[v2-sregTM] Y2Mn3FeGe4 (C222): net magnetization = 0.75 μB/atom
[DFT-HSE06] MoAl4 (I4/m), (101) surface, 12.4 Å film (remark: doubtful: it includes the strain energy of another functional's geometry): E_surf = 1.71 J m⁻²
[DFT-HSE06] EuHgSnS4 (Ama2), Ga substituting for Hg, 1 in 4: N(E) within ~0.4 eV of EF = 0.025 states/eV per atom, spin polarization near the Fermi level = -0.74 %, total magnetic moment per cell = 27 μB, largest local magnetic moment (spin contribution) = 6.955 μB
[DFT-PBEsol] Hf3Ti2C5 (Immm, No. 71), (010) slab, film thickness 9.0 Å: E_vac − EF = 4.24 eV
[DFT-r2SCAN] Fe2AlSi (P4/mmm, No. 123): N(E) within ~0.4 eV of EF = 0.813 states/eV per atom
[DFT-r2SCAN] ZrS2 (P2_1/m, No. 11), (100) slab, film thickness 19.2 Å: E_vac − E_CBM = 4.82 eV
[HSEsol] Fe2Co2Ni (I4mm, No. 107), (100) slab, film thickness 7.4 Å: computed energy band gap = 0.00 eV
[DFT-r2SCAN] Al2PAs (R3m, No. 160), V_As⁰ center (site 1 of 4), periodic cell with 48 atoms: computed maximum gap around the Fermi energy = 0.628 eV, computed gap between the highest occupied and lowest unoccupied levels = 0.000 eV